DFT results

Ti_2 on low-temperature (α) cristobalite SiO2(101), 4.9 F·nm⁻² by r2SCAN+rVV10 (remark: this method missed its lab check; reactions weren't searched for, so a lower one may exist) -> energy of a surface-bond-breaking form relative to the ground-state intact form -1.40 eV